Simulation summary

| Compound | Space group | Theory | Longest Pb–X distance (X = first-shell neighbor) [angstrom] |
|---|---|---|---|
| SnPb₃S₂Se₂ | Pmm2, orthorhombic | DFT-HSE06 | 3.185 |